Calculations on Be-site Li in wurtzite beryllia (charge -1, no free-carrier scattering, averaged over directions) with HSE06 (partly with r2SCAN force constants) + T-matrix and Boltzmann transport (remark: the same calculation in r2SCAN missed its lab check on dopants that give free carriers; the defect's scattering is probably a little low) yield a κL at 300 K with 1 × 10¹⁷ defects/cm³ of 382 W/(m K), a kL (300 K, defect conc. 1e18 cm⁻³) of 380 W/(m K), a lattice thermal conductivity (LTC) with 1 × 10^19 defects/cm^3 at T = 300 K of 359 W/(m K), a phononic thermal conductivity at 300 K with 1 × 10²⁰ defects per cubic centimeter of 250 W/(m K) and a lattice thermal conductivity at 300 K for a defect concentration of 1 × 10²¹ cm⁻³ of 107 W/(m K).
With HSE06 (partly with r2SCAN force constants) + T-matrix and Boltzmann transport, we obtain for I on C's site in 4H-SiC (space group P63mc) (4H polytype, hexagonal (h) C site, charge +3, no free-carrier scattering, 1e20 defects/cm³, averaged over directions) (remark: the same calculation in r2SCAN missed its lab check on dopants that give free carriers; the defect's scattering is probably a little low; from a small supercell, whose images affect the defect strongly) a lattice thermal conductivity κL at 300 K including only the force-constant perturbation of the defect of 279 W/(m K).